Calculated properties

| Compound | Symmetry | experiment | Functional | Optical dielectric constant calculated with r2SCAN |
|---|---|---|---|---|
| Y4Al4O11 | P1 | - | r²SCAN | 4.64 |
| HHfLuO3 | R3m, No. 160 | - | r²SCAN | 4.79 |
| AlAs4CuSi2 | I-42m, No. 121 | - | r²SCAN | 13.07 |
| Ca3Ti2O7 | Pnma | - | r²SCAN | 4.89 |
| F6Mg2Zn | P42/mnm, No. 136 | - | r²SCAN | 2.09 |
| RhSiSe | Pbca | - | r²SCAN | 17.07 |
| Ga2InP3 | Imm2, No. 44 | - | r²SCAN | 9.48 |
| CdGa2SnN4 | Pmn21 | - | r²SCAN | 6.72 |
| corundum-type In2S3 | - | In2S3 (I41/amd): electronic permittivity = 6.5 | r²SCAN | 7.80 |
| Hf3O8Ti | I-42m, No. 121 | - | r²SCAN | 5.00 |
| Cu2HfTe4Zn | P-42m, No. 111 | - | r²SCAN | 8.00 |
| RbSb3Se5 | P21/c, No. 14 | - | r²SCAN | 9.28 |
| LaNdO2(O2) | Cm | - | r²SCAN | 4.08 |
| RhSnSbO6 | P42nm | - | r²SCAN | 5.44 |
| CdI | R-3m, No. 166 | - | r²SCAN | 5.15 |
| Cl2Cs2F2Ge | Pnma, No. 62 | - | r²SCAN | 2.72 |
| RbRu(CN)3 | Fm-3m | - | r²SCAN | 3.95 |
| MgP2 | Pna21, No. 33 | - | r²SCAN | 6.81 |
| AsS6Sb3 | Pmc21, No. 26 | - | r²SCAN | 11.48 |
| AsBeGaTe | Pmn21, No. 31 | - | r²SCAN | 8.85 |
| Br3Cl3Na2Sn2 | R3, No. 146 | - | r²SCAN | 3.63 |
| AgAl4Sb3Te2 | I-4m2 | - | r²SCAN | 9.05 |
| Rb2TeO3 | P-3 | - | r²SCAN | 2.69 |
| Be2F7Ga | R-3, No. 148 | - | r²SCAN | 1.81 |
| SrSbSe2F | Pca21 | - | r²SCAN | 8.71 |
| SrPb4Te5 | Immm | - | r²SCAN | 16.60 |
| O8TiZr3 | I-42m, No. 121 | - | r²SCAN | 5.25 |
| YAlF6 | Fm-3m | - | r²SCAN | 1.89 |
| Be2SSe | P-42c, No. 112 | - | r²SCAN | 5.27 |
| I2Sn2Te | R-3m, No. 166 | - | r²SCAN | 11.43 |
| FeHfTe | F-43m, No. 216 | - | r²SCAN | 17.53 |
| Hf7TiO16 | P1 | - | r²SCAN | 4.94 |